DFT results

Formula, Case, Method, Remark, "log10 of the net rate per site in s⁻¹ at 150 °C, ignoring competing reactions", "log10 of the net rate per site in s⁻¹ at 250 °C, ignoring competing reactions", "log10 of the net rate per site in s⁻¹ at 350 °C, ignoring competing reactions", "log10 of the net rate per site in s⁻¹ at 450 °C, ignoring competing reactions"
"SiOCH model surface of methylated a-SiO2 (2.8 Si-CH3/nm², 1.4 OH/nm²)", "reaction OH* + Hacac → acac* + H2O (Hacac = acetylacetone (enol)), surface cell area 1.45 nm², p = 10 Pa", transition-state theory on r2SCAN+rVV10, this method missed its lab check on sticking probabilities; a higher saddle may lie on the way; a lower path may exist; one patch of a glass that a learned potential made; the slab may have a lower form, -8.2, -6.9, -6.0, -5.3